HSE run on monoclinic HfO2 (P21/c), Lu on Hf's site next to a vacancy of O, charge 0, spin 1/2, on the O site with 3 Hf at a mean 2.08 Å, about C1 symmetry, nucleus: O with 2 Hf at 2.02 to 2.04 Å and 1 Lu at 2.21 Å, 3.67 Å from the atom with the most spin finished: ¹⁷O A_iso = -8.41 MHz, axial component of the ¹⁷O hyperfine tensor, (A∥ − A_iso)/2 = -2.14 MHz, CQ(¹⁷O) = 1.19 MHz, electric field gradient asymmetry parameter = 0.42, net unpaired spin inside the atomic Voronoi polyhedron = 0.031 electrons, integrated s spin density inside the atomic PAW sphere = 0.001 electrons
r2SCAN+rVV10 run on hydroxylated (101) face of α-cristobalite SiO2 with 4.9 OH nm⁻² present as single silanols, band of the O-H stretch of hydrogen-bonded OH bonded to Si (the higher in wavenumber of 2 such; one mode per cell) at the reacting site after the step Ru(chd)(CO)3 → Ru(chd)(CO)2* + CO (chd = 1,3-cyclohexadiene), 1.6 nm² cell (remark: not checked against measurements; the product may have lower forms) finished: infrared intensity per cell for polarization perpendicular to the surface = 64 km/mol
rev-vdW-DF2 run on CH3CHI adsorbed on Rh(111) precovered with 9.9 F per nm², 1.01 nm² cell (remark: an adsorbed state may be short-lived) finished: sum of net atomic Bader charges over the adsorbate = 0.57 e, adsorption-induced work function change = -1.26 eV, highest harmonic wavenumber of the adsorbate = 3069 cm^-1
r²SCAN run on wurtzite gallium nitride (P6_3mc, hexagonal), complex formed by a boron atom occupying a gallium lattice site and a native nitrogen interstitial, charge -1, Cs symmetry, atom: the defect's B, with 4 N as neighbours finished: highest single-atom vibrational wavenumber with all other atoms frozen = 941 cm^-1, Einstein wavenumber along the intermediate principal axis (all other atoms fixed) = 633 cm^-1, Einstein wavenumber along the softest principal axis (all other atoms fixed) = 526 cm^-1
DD-PBE0 on HSE06 geometries run on wurtzite aluminum nitride (P6_3mc, hexagonal), complex formed by a hafnium atom occupying an aluminum lattice site and a zinc atom occupying an aluminum lattice site, charge -1, spin 1/2, about Cs symmetry, nucleus: Al with 4 N at 1.89 to 1.93 Å, 2.99 Å from the atom with the most spin, mean of 2 alike finished: aluminum-27 nuclear quadrupole coupling eQV_zz/h = -1.42 MHz, net unpaired spin inside the atomic Voronoi polyhedron = 0.121 electrons
HSE run on rutile tin dioxide (P4_2/mnm, tetragonal), complex formed by a gallium atom occupying a tin lattice site and a zinc atom occupying a tin lattice site, charge -2, spin 1/2, about Cs symmetry, nucleus: O with 1 Ga at 2.09 Å, 1 Sn at 2.14 Å and 1 Zn at 2.29 Å, with the most spin finished: smallest-magnitude principal value of the ¹⁷O hyperfine tensor = 82.8 MHz, oxygen-17 hyperfine interaction tensor eigenvalue with the middle absolute value = 85.6 MHz, ¹⁷O A-tensor eigenvalue of largest magnitude = -321 MHz, core-polarisation term of the isotropic ¹⁷O HFCC = 116 MHz
PBEsol on HSE06 geometries run on monoclinic zirconia (P2_1/c, monoclinic), ruthenium atom occupying a zirconium lattice site, charge -3, spin 1/2, about C1 symmetry, nucleus: O with 2 Zr at 1.92 to 2.00 Å, 2.89 Å from the atom with the most spin (remark: this charge is never the stable one) finished: ¹⁷O A_iso = -1.67 MHz, axial component of the ¹⁷O hyperfine tensor, (A∥ − A_iso)/2 = -0.61 MHz, net unpaired spin inside the atomic Voronoi polyhedron = 0.004 electrons
rev-vdW-DF2 run on hydroxylated α-Al2O3(1-102), with 4.1 terminal OH and 4.1 bridging OH per nm², band of the Al-O stretch of O bonded to three Al and Hf (mixed with the Al-O stretch of OH bonded to Al; one mode per cell) at the reacting site after the step O-H* + HfCl4 → O-HfCl3* + HCl, 1.2 nm² cell (remark: such values missed their lab check in r2SCAN+rVV10; the product may have lower forms; less sure, as it couples to atoms that were held) finished: band position (harmonic approximation) = 627 cm^-1
PBEsol ΔSCF on r2SCAN+rVV10 geometries run on H_fcc/Ru(0001) at θ_H = 1, C atom (in a molecule with no bond to the surface; bonded to 3 H and Si; one of 3 alike) of intact adsorbed SiMe3(NMe2), coverage 0.99 per nm² (remark: its lab check passed, but had no case like this; the hole is probably overscreened in this small cell) finished: BE(C 1s) relative to the Fermi edge with single-line experimental calibration = 283.80 eV
LAK on r2SCAN geometries run on amorphous InGaZnO_x (In/Ga/Zn molar ratio 4/1/1), In atom (bonded to 6 O; to 7 O without the defect; 3.49 Å from the defect) at interstitial H (charge -1; as H on metal; nearest metals In at 1.9 Å, In at 2.0 Å, In at 2.7 Å, In at 2.9 Å and In at 3.5 Å) (remark: such values missed their lab check, which had only other elements; a learned potential made the glass; usually not the lowest form at this charge) finished: ¹¹⁵In quadrupolar coupling constant C_Q = -235 MHz
LAK on r2SCAN geometries run on amorphous gallium-zinc oxide (1:2 Ga:Zn), O atom (bonded to 1 Ga and 2 Zn; 3.96 Å from the defect) at interstitial H (charge -1; as a hydroxyl; nearest metals Zn at 2.2 Å, Zn at 2.4 Å, Zn at 2.4 Å, Zn at 2.5 Å and Zn at 2.6 Å) (remark: such values missed their lab check; a learned potential made the glass; metals trap two of the electrons, and in HSE06 such forms are almost never as stable as charge +1; includes a lasting rearrangement of the glass) finished: nuclear quadrupole coupling constant C_Q of ¹⁷O = 3.89 MHz
LAK with a full core hole on r2SCAN geometries run on amorphous InGaZnO4 with a low mass density of 5.24 g cm⁻³, O atom (neighbours Ga at 1.81 Å (which has 4 O), Zn at 1.87 Å (3 O), Zn at 1.98 Å (4 O)), defect-free, quenched sample 6, 1 eV broadening, energy scale calibrated to ZnO's measured peak (remark: such values missed their lab check; a learned potential made the glass) finished: O K-edge absorption onset at a cross section of 0.25 Mb = 531.93 eV, O K-edge absorption centroid position in the 528–548 eV window = 538.37 eV, O K-edge XAS peak position (1st of 3 peaks) = 534.1 eV, O K-edge absorption peak energy (2nd of 3 peaks) = 536.0 eV, O K-edge photoabsorption peak location (no. 3 of 3) = 539.2 eV
r2SCAN+rVV10 run on hydroxylated tetragonal SrTiO3(001) (SrO termination, reconstructed) with Sr-Sr bridging OH and lattice OH, after replacing 6.6 OH per nm² with Br, 1.21 nm² cell (remark: a rebuilt layer, which a real surface needn't reach) finished: broken back-bond count per simulation cell = 8
r²SCAN run on amorphous indium-zinc oxide (1:2 In:Zn), O atom (bonded to 3 Zn; 3.15 Å from the defect) at interstitial H (charge -1; as H on metal; nearest metals Zn at 1.8 Å, In at 2.0 Å, In at 2.1 Å, Zn at 2.9 Å and Zn at 2.9 Å) (remark: such values missed their lab check; a learned potential made the glass; usually not the lowest form at this charge; includes a lasting rearrangement of the glass) finished: nuclear quadrupole coupling constant C_Q of ¹⁷O = 3.94 MHz, quadrupolar asymmetry parameter ηQ = 0.34
r²SCAN run on amorphous InGaZnO_x (In/Ga/Zn molar ratio 2/1/3), Zn atom (bonded to 4 O at 1.97 to 2.01 Å), defect-free, quenched sample 6 (remark: such values missed their lab check; a learned potential made the glass) finished: ⁶⁷Zn NQCC (C_Q) = 43.9 MHz, quadrupolar asymmetry parameter ηQ = 0.06
HISS run on interstitial O near the a-Al2O3/a-In3GaZn2O8 interface, 2.2 Å into the amorphous Al2O3 from interface 1, bonded to 1 Al + 1 In + 1 O at charge +2, bonded to 2 Al + 1 In at charge -2, Fermi level at the VBM of amorphous In3GaZn2O8, against O2 molecules (remark: one site in one model; not checked against measurements) finished: formation energy for a defect charge of +2 = -0.70 eV, formation energy for a defect charge of +1 = -0.25 eV, formation energy for a defect charge of 0 = 1.37 eV
r²SCAN run on nickel disilicide (NiSi2) (Fm-3m, cubic), titanium diffusing by the vacancy mechanism, on Ni's site, paired with a vacancy of Ni finished: Q_Bader(Ti), lowest-energy state = 1.11 e, μ(Ti) in the lowest-energy state = 0 μ_B, relaxation volume in the lowest-energy state = 2.2 Å^3, shortest Ti–Si interatomic distance in the most stable configuration = 2.43 angstrom, shortest Ti–Ni interatomic distance in the most stable configuration = 2.78 angstrom
optB86b-vdW on r2SCAN geometries run on titanium disilicide (TiSi2) (Cmcm, orthorhombic), palladium diffusing by the vacancy mechanism, on Si's site, paired with a vacancy of Si, axes a < c < b (remark: not checked against measurements; activation energies built on it missed their lab check) finished: barrier to migration parallel to the (010) plane = 1.04 eV, upper bound on the migration barrier for three-dimensional diffusion = 2.36 eV, highest transition-state energy among the impurity hops, referenced to the ground-state impurity–vacancy complex = 1.04 eV
GGA-PBEsol run on CaTiO3 in the perovskite structure with 6 Ba and 6 Zr substituting for Ca and Ti, respectively, per 8 f.u., one quasi-random cell, stress-free, space group P1 (remark: not checked against measurements) finished: theoretical E_gap = 2.9 eV
r2SCAN+rVV10 run on CoCp(CO)2 adsorbed on Si(110), with one H on each top Si atom, coverage 0.80 per nm², intact finished: E_def,surf = 0.00 eV, energy cost of distorting the adsorbate from its free geometry to its adsorbed geometry = 0.00 eV, interaction energy of the deformed adsorbate and surface = -0.41 eV, nonlocal dispersion contribution to the adsorption energy = -0.30 eV
TASK run on interstitial O near the a-Al2O3/a-SiO2 interface, 5.5 Å into the amorphous Al2O3 from interface 2, bonded to 1 O at charge +2, bonded to 2 Al at charge -2 (remark: one site in one model; a metastable level in HSE06; the defect moves or rebonds away from this site; not converged with the cell's size; its depth differs with its charge; the same calculation in HSE06 missed its lab check) finished: -1/-2 CTL referenced to the VBM of amorphous Al2O3 = 1.00 eV